First-principles data

SiH₄* on Br-precovered Mo(110), 3.6 Br nm⁻², 1.12 nm² cell by rev-vdW-DF2 (remark: an adsorbed state may be short-lived; it may split as it lands) -> shortest adsorbate-to-substrate Si–Mo bond distance 2.51 Å, shortest adsorbate-to-substrate H–Mo bond distance 1.81 Å, maximum Si–H bond distance in the adsorbate 1.78 Å